Formula & Space group & System & Functional & Remark & Result & expt. \\
\hline
HfO2 & P4/nbm & - & hybrid DFT (HSE06) & doubtful & E$_{form}$ -3.58 eV atom⁻¹ & HfO2 (monoclinic, P21/c): formation enthalpy = -1144.7 kJ/mol (298 K) \\
Ga$_{2}$Al$_{2}$AsSb$_{3}$ & Cm, monoclinic & substitutional Bi impurity at the Sb site (BiSb) (site 4 of 6), substituted fraction x = 1/18 & DFT (r2SCAN) & - & cell parameter a 7.414 Å; cell length b 4.286 Å; lattice parameter c 28.05 Å; average bond length at the dopant site (4 nearest neighbors) 2.701 Å; change in cell volume per atom 0.400 % & - \\
ScZrRuCo & P4mm, tetragonal & substitutional Hf impurity at the Sc site (HfSc), substituted fraction x = 1/8 & DFT (r2SCAN) & - & cell parameter a 3.211 Å; lattice parameter c 6.413 Å; average bond length at the dopant site (14 nearest neighbors) 2.962 Å; change in cell volume per atom 0.182 % & - \\
MoSi2-type Au$_{2}$Al & - & substitutional Fe impurity at the Al site (FeAl), substituted fraction x = 1/9 & PET-OMat-S (machine-learned potential) & - & substitution energy E$_{sub}$ 1.07 eV & - \\
Cd2CuP2O8 & P-1 & (001) surface, 6.5 Å film & TM & doubtful: it includes the strain energy of another functional's geometry & surface formation energy 0.47 J m⁻² & - \\
Ca$_{3}$Mg$_{4}$ & P6$_{3}$/m, hexagonal & - & MEAM (force field) & without LO-TO splitting & highest optical phonon frequency at Γ 213 cm^-1 & - \\
Ba$_{2}$SnSiS$_{6}$ & C2, monoclinic & - & hybrid DFT (HSE06) & - & calculated energy gap 3.13 eV & - \\
AgTl$_{2}$CrCl$_{6}$ & C2/m, monoclinic & neutral Cr interstitial (Cr$_{i}$), 30-atom host supercell, chemical potentials taken from the elemental phases & MACE-MPA-0 (machine-learned potential) & - & defect formation enthalpy ΔH$_{f}$ 0.72 eV & - \\